| crystal | case | functional | net spin on all the Hf atoms [electrons] | net spin on all the O atoms [electrons] | net spin on all the Rh atoms [electrons] |
|---|---|---|---|---|---|
| baddeleyite-type hafnium dioxide | Rh dopant on a Hf site (RhHf), charge +1, spin 1, about C1 symmetry | PBEsol on HSE06 geometries | 0.02 | 0.98 | 1.00 |